ωB97M-V//ωB97X-D3(BJ) run on dissociative ionization of gaseous SnCl₄(NH₃) to SnCl₄⁺ + NH₃ + 2e⁻ by electron impact (remark: not checked against measurements) finished: thermochemical threshold Eth(0 K) = 11.88 eV